DFT results

compound & symmetry & system & experiment & functional & remark & calculated Eg [eV] \\
\hline
Cd2Be2STe3 & P3m1 & - & - & HSE06 & - & 1.23 \\
CdAl2SiN4 & I-42m & at 10 GPa & - & HSE06 & - & 4.00 \\
Sc2NbVSi2 & P-4m2 & - & - & WC & - & 0.00 \\
La4Al4SeS & C2/m & - & - & HSE06 & - & 0.00 \\
YCuOSe & P4/nmm & at 10 GPa & YCuOSe (P4/nmm) at ambient pressure: optical gap = 2.58 eV (polycrystal, bulk sample) & LDA & - & 1.85 \\
KCoO2 & P4/nmm & +2% biaxial strain in the (001) plane, other dimensions held & - & LDA & not the ground state & 0.20 \\
wurtzite magnesium telluride & P63mc & +3% shear, axes [11-20] and [0001] & unstrained MgTe (β, wurtzite, P63mc): band gap = 3.49 eV (direct) & rSCAN & - & 3.04 \\
Mg4ZnCdO6 & C2/m & - & - & HSE06 & - & 4.18 \\